{"compound": "gas-phase abstraction pathway from SiH3N(CH3)2 + CF3 to SiH3N(CH2)(CH3) + CHF3", "method": "ωB97M-V//ωB97X-D3(BJ)", "reaction enthalpy at 298 K [kJ/mol]": -63.8, "Gibbs energy of reaction at 100 °C and 1 bar [kJ/mol]": -66.4, "Gibbs energy of reaction at 200 °C and 1 bar [kJ/mol]": -67.2, "Gibbs energy of reaction at 300 °C and 1 bar [kJ/mol]": -68.1, "Gibbs energy of reaction at 400 °C and 1 bar [kJ/mol]": -69.1}
{"compound": "O vacancy near the interface of an amorphous HfO2 layer on a WSe2 monolayer", "system": "2.0 Å from interface 1 in a-HfO2, coordinated by 3 Hf", "method": "HSE06+D3(BJ)", "remark": "one site in one model; one charge is only metastable; the defect moves or rebonds away from this site; includes a wider rearrangement of the stack; a lower structure may be missing; this method missed its lab check; includes rebonding", "vertical level above valence band of monolayer WSe2 (charge +1 to +2) [eV]": 0.17, "relaxation energy after the vertical transition (charge +1 to +2) [eV]": 1.91, "mass-weighted displacement ΔQ between the charge states (+2/+1) [amu^½ Å]": 19.3}
{"compound": "elementary step Rh(PF3)* → Rh* + PF3* over the (111) facet of rhodium with phosphorus preadsorbed at 6.0 atoms nm⁻²", "system": "in-plane cell area 1.01 nm²", "method": "r²SCAN+rVV10//rev-vdW-DF2", "remark": "the same calculation in rev-vdW-DF2 missed its lab check on clean surfaces' barriers; the barrier may be too high, as the path starts above the reactants' lowest state; the slab's lower magnetic state isn't used", "activation barrier from the adsorbed reactant [eV]": 0.71}
{"compound": "zinc-blende ZnS", "system": "Fe in an interstitial position", "method": "hybrid DFT (HSE06)", "remark": "a lower state may be missing; this method missed its lab check on levels", "emission width at 300 K (electron capture at charge +2) [eV]": 0.35}
{"compound": "bare monoclinic-phase HfO2 (-111) substrate", "system": "C atom (in C4H10Ga; bonded to 3 H and C; 2.2 Å above the adsorbate-free surface's top heavy atom) of the adsorbed product of the step GaEt3 → GaEt2* + Et*, at a coverage of 0.76/nm²", "method": "HSE06 ΔSCF on r²SCAN+rVV10 geometries", "remark": "not checked against measurements; the product may have lower forms", "core-level C 1s binding-energy shift (relative to C bonded to 3 H and C in gaseous GaEt3) [eV]": -0.65}
{"compound": "amorphous Ga-Zn oxide (Ga:Zn = 2:1)", "system": "O atom (neighbours Ga at 1.84 Å (which has 4 O), Ga at 1.84 Å (4 O), Zn at 2.05 Å (4 O); 2.13 Å from the defect) at an O vacancy (charge +2; the missing O was bonded to 1 Ga and 2 Zn; nearest metals Ga at 1.9 Å, Zn at 2.9 Å, Ga at 2.9 Å, Zn at 3.0 Å and Zn at 3.1 Å), 1 eV broadening, energy scale calibrated to ZnO's measured peak", "method": "r²SCAN with a full core hole", "remark": "not checked against measurements; a learned potential made the glass", "peak cross-section of the O K-edge absorption (1st of 4 peaks) [Mb]": 1.11, "peak cross-section of the O K-edge absorption (2nd of 4 peaks) [Mb]": 1.06, "peak cross-section of the O K-edge absorption (3rd of 4 peaks) [Mb]": 0.61, "peak cross-section of the O K-edge absorption (4th of 4 peaks) [Mb]": 0.39}
{"compound": "Si dangling-bond trap with three C back-bonds near the nitridated SiO2/4H-SiC interface on the polar faces", "system": "0.7 Å into the 4H-SiC from interface 1, the Si face, (0001), of 4H-SiC against nitrided SiO2, total charge 0, reaction: Si• + H2S → Si-SH + H", "method": "RPBE", "remark": "one path at one site in one model; the bonds that change differ from those named; not checked against measurements", "energy of the initial state relative to the neutral dangling bond alone and H2S in the gas [eV]": 1.58}
{"compound": "aqueous conversion of [Co(NO3)3(H2O)3]⁻ (octahedral, quartet, ligand bound by 3 O) to [Co(NO3)3(H2O)2]⁻ (capped trigonal prismatic, quartet, ligand bound by 5 O)", "system": "balanced by liquid water; ligand, in any protonation state: nitrate", "method": "r²SCAN-D4/SMD//B3LYP-D4 with no outer waters", "remark": "not checked against measurements", "standard Gibbs energy change at 25 °C [kJ/mol]": -3.3}
{"compound": "amorphous HfAl2O5 network", "system": "one triplet O2 molecule, at the transition state in the bottleneck of one simulation cell, centered 1.74 Å from the nearest atom of the unperturbed glass, shortest contact O···Al 1.92 Å", "method": "r²SCAN+rVV10", "remark": "a learned potential made the glass; bonds of the glass change; the search can miss sites where the gas takes an electron or reacts; for the intact gas, which may also react with the glass; what the saddle joins is unconfirmed; the gas is partly an ion, which semilocal DFT favours; some of the gas's spin passes to the glass; one of the path's saddles is unconfirmed, so the barrier may be too low; a lower path may be missing; the top is approximate, as no saddle converged", "Bader charge of the molecule [e]": -0.68, "share of the free molecule's spin that stays on it": 0.59, "bond length in the molecule [Å]": 1.305, "largest displacement of an atom of the glass [Å]": 0.78, "strain energy of the glass [eV]": 3.10}
{"compound": "α-cristobalite SiO2(101) with 4.9 single silanols per nm²", "system": "etch step (*O)2SiF2 + HF(g) + NH3(g) → (*O)SiF3 + *OH + NH3(g) (HF breaking the Si-O back bond, with NH3 as the proton's relay; once the site has reacted with 1 HF), 1.63 nm² cell", "method": "ωB97M-V//r²SCAN+rVV10 with a CCSD(T) cluster correction", "remark": "not checked against measurements; a proton is already shared or passed in the adsorbed state", "co-adsorption energy of both molecules before reaction (negative if bound) [eV]": -1.33}
{"compound": "sodium at the Σ5 (310)[001] symmetric tilt grain boundary in fcc copper", "system": "one solute per 0.81 nm² of boundary area", "method": "RPBE", "remark": "only its sign in r2SCAN was checked against measurements", "Rice-Wang change in the work of separation per solute atom (negative if embrittling) (solute at its most stable site on either fracture surface) [eV]": -1.14}
{"compound": "bare Re(0001) substrate", "system": "ordered monolayer of the carboxylic acid C9H18O2 (R-COOH → RCOO* + ½ H2, R = octyl), 5.08 × 10¹⁴ molecules/cm², 1 per cell", "method": "rev-vdW-DF2", "remark": "this kind of calculation missed its lab check; such tilts were far too large", "tilt of the tails from the surface normal [degrees]": 26}
{"compound": "W(CO)6 adsorption complex on clean Pt(111)", "system": "coverage 0.94 per nm², reacted: split into WC5O5 (on Pt) and CO (on Pt), 1 W-C bond opened", "method": "vdW-DF2", "remark": "the same calculation in r2SCAN+rVV10 missed its lab check; other products may be lower", "reactive adsorption energy from the gas (negative if exothermic) [eV]": -1.61}
{"compound": "2 Zr_Mg + 4 Li_Mg in 16-formula-unit rock-salt MgO", "system": "lowest-energy configuration located, stress-free, space-group symmetry C2/m, a_pc ≤ b_pc ≤ c_pc, clamped single domain at 0 K", "method": "DFT (LDA)", "remark": "not checked against measurements; r2SCAN+rVV10 misses the rise in permittivity seen in real (Be,Mg)O films", "permittivity between fields of ±1 MV/cm (along a)": 13.5, "polarization induced by 1 MV/cm (along a) [μC/cm²]": 1.11, "energy density stored at 1 MV/cm (along a) [J/cm³]": 0.56}
{"compound": "amorphous ternary oxide containing indium and zinc in a mole ratio of 1 to 2", "system": "In atom (bonded to 6 O; 3.78 Å from the defect) at an O vacancy holding two H (charge 0; as two H on metals; the missing O was bonded to 2 In and 2 Zn; nearest metals Zn at 1.9 Å, In at 2.4 Å, Zn at 2.6 Å, In at 2.8 Å and Zn at 3.0 Å)", "method": "HSE06 on r²SCAN geometries", "remark": "such values missed their lab check, which had only other elements; a learned potential made the glass", "quadrupole coupling C_Q of ¹¹⁵In [MHz]": -184}
{"compound": "cubic In2O3", "system": "complex of an In vacancy and a substitutional Ga impurity at the In site, at In sites with 6 O neighbors (average 2.19 Å) and 6 O neighbors (average 2.19 Å), spin moment 3 μB in the +2 charge state and 2 μB in the +1 charge state", "method": "HISS", "remark": "the same atoms are lower as another defect; such values missed their lab check", "vertical emission energy if radiative (electron capture at charge +2) [eV]": 1.17}